Calculated properties

| compound | space group | method | remark | E_surf [J/m2] |
|---|---|---|---|---|
| tetragonal MgIn(310) surface | I4₁/a, #88 | DFT-r2SCAN | - | 0.55 |
| cubic Mn₄Zn₃Ga(211) surface | Im-3m, #229 | DFT-r2SCAN | - | 1.52 |
| tetragonal Co₂Be(001) surface | I4/mcm, #140 | DFT-PBEsol | - | 3.06 |
| thiospinel CuFeCr₄S₈(111) surface | - | DFT-r2SCAN | may be polar | 0.95 |